At the MACE-MPA-0 (machine-learned potential) level, YAuC₂ (space group No. 38) shows a bulk modulus K of 109 GPa.

According to GGA-PBEsol, Sr₄ZnCdAs₄ (space group No. 8) has a bulk modulus K of 45 GPa.

According to PET-MAD-S 1.6 (machine-learned potential), Sn₅PbC₄Ge₂ (space group No. 1) has a bulk modulus K of 88 GPa.

According to PET-OMat-S (machine-learned potential), HfSn₃S₇Se (space group No. 160) has a bulk modulus K of 36 GPa.

At the SevenNet-l3i5 (machine-learned potential) level, CsCuC₂ (space group No. 123) shows a bulk modulus K of 30 GPa.

At the GGA-PBEsol level, BaTaNO₂ (space group No. 99) shows a bulk modulus K of 150 GPa.

According to PET-OMat-S (machine-learned potential), Sc₄Pd₃PtBi₄ (space group No. 215) has a bulk modulus K of 85 GPa.

According to GGA-PBEsol, Ca₈LiPd₃ (space group No. 89) has a bulk modulus K of 34 GPa.